Computed values

Fe (space group Fm-3m), (111) surface, 7.9 Å film / DFT-LDA (remark: doubtful) / WF: 5.09 eV; vs measured: Fe (bcc, Im-3m): work function 4.81 eV (single crystal, (111) face, photoemission)
ordered Hf$_{0.5}$Ti$_{0.5}$Te$_{2}$, nanosheet / GGA-PBE / WF: 4.84 eV
monoclinic tantalum molybdenum selenide TaMoSe$_{4}$ (space group Cm), nanosheet, 2 monolayers / DFT-LDA / WF: 5.76 eV
YOI, Cl substituting for O in a sheet, 1 in 8 / GGA-PBE (remark: doubtful) / WF: 2.74 eV
Mg$_{2}$Pb intermetallic, film, in (110) orientation,, ca. 10 Å thick, outermost lead exchanged for tin / GGA-PBE / WF: 3.59 eV
C54 TiGe$_{2}$(100) surface (space group Fddd), 5.0 Å thick layer / BLYP / WF: 3.45 eV
ZrPtSi (space group Pnma), (001) surface, 7.5 Å film / PW91 / WF: 3.97 eV
orthorhombic Co$_{3}$NiCu intermetallic (space group Imm2), (010)-oriented surface, 3.5 Å thick layer / GGA-PBE / WF: 4.69 eV
KBiO3 (space group R-3c), (11-20) surface, 9.1 Å film / GGA-PBE / WF: 6.26 eV
lithium rhenium chloride Li$_{2}$ReCl$_{6}$, neutral V$_{\mathrm{Re}}$ in a sheet, 36 atoms per supercell / GGA-PBE / WF: 7.09 eV
cubic Li$_{3}$Cd intermetallic (space group Fm$\bar{3}$m), (110)-oriented surface, 9.3 Å thick layer / PBE+D3 / WF: 3.11 eV
tetragonal La$_{3}$PTe$_{2}$(110) surface (space group I4/mmm), 9.5 Å thick layer / GGA-PBEsol / WF: 3.01 eV
monoclinic titanium iridium silicide TiIrSi$_{2}$(010) surface (space group P2$_{1}$/m), 4.0 Å thick layer / GGA-PBEsol / WF: 4.93 eV
cubic Au$_{3}$Li intermetallic (space group Pm$\bar{3}$m), (111)-oriented surface, 9.2 Å thick layer / r²SCAN+D3(BJ) / WF: 4.62 eV
rutile VO2 (space group P42/mnm), (100) surface, 4.6 Å film / GGA-PBE / WF: 5.54 eV; vs measured: VO2 (P21/c): work function 4.81 eV
cubic ordered Cs$_{0.25}$Rb$_{0.75}$(110) surface (space group Fm$\bar{3}$m), 8.0 Å thick layer / revPBE / WF: 1.87 eV
LuGa$_{3}$ intermetallic, film, in (111) orientation,, ca. 10 Å thick, outermost gallium exchanged for thallium / GGA-PBE / WF: 3.96 eV
trigonal ordered Ta$_{0.5}$Nb$_{0.5}$As$_{0.5}$P$_{0.5}$(11$\bar{2}$0) surface (space group P3m1), 8.4 Å thick layer / GGA-PBE / WF: 4.18 eV
TaNbC2 (space group P-6m2), (11-20) surface, 3.7 Å film / revPBE / WF: 3.83 eV
ZrNi intermetallic, film, in (001) orientation,, ca. 8 Å thick, outermost nickel exchanged for aluminum / GGA-PBE / WF: 4.22 eV
trigonal Si$_{2}$CGe(11$\bar{2}$0) surface (space group P3m1), 8.6 Å thick layer / r²SCAN / WF: 4.59 eV
cubic LiBeIrCu intermetallic (space group F$\bar{4}$3m), (110)-oriented surface, 3.9 Å thick layer / GGA-PBEsol / WF: 3.86 eV
tetragonal Fe$_{3}$Co$_{2}$Pt intermetallic (space group P4/mmm), (110)-oriented surface, 7.8 Å thick layer / GGA-PBE / WF: 4.83 eV
ordered Mg$_{0.25}$Cd$_{0.75}$, film, in (111) orientation,, thickness t ≈ 10 Å / PBEsol+SOC / WF: 4.03 eV
orthorhombic AuGa intermetallic (space group Pnma), (100)-oriented surface, 9.3 Å thick layer / DFT-LDA / WF: 4.61 eV
Pd, film, in (001) orientation,, thickness t ≈ 10 Å / GGA-PBE / WF: 4.92 eV
HfTiSi4 (space group Amm2), (010) surface, 5.4 Å film / GGA-PBE / WF: 4.49 eV
TiPt8 (space group I4/mmm), (001) surface, 5.9 Å film / r²SCAN / WF: 5.34 eV
GaAl3As4 (space group P-3m1), (11-20) surface, 7.5 Å film / r²SCAN / WF: 5.59 eV
ordered W$_{0.8}$Mo$_{0.2}$, film, in (100) orientation,, t$_{film}$ ≈ 13 Å, surface ∥ parent {211}_cubic, outermost W → Ru / GGA-PBEsol / WF: 4.73 eV
orthorhombic ordered TiSe$_{0.5}$S$_{0.5}$(100) surface (space group Imm2), 8.4 Å thick layer / GGA-PBE / WF: 3.77 eV
CoAg (space group P4/nmm), (110) surface, 3.9 Å film / GGA-PBEsol / WF: 4.71 eV